r2SCAN+rVV10 gives a two-dimensional structure of cobalt(II) telluride (CoTe) (P4/nmm, No. 129) (3 monolayers) a near-Fermi-level density of states (DOS, window half-width ≈ 0.2 eV) of 0.914 states/eV per atom.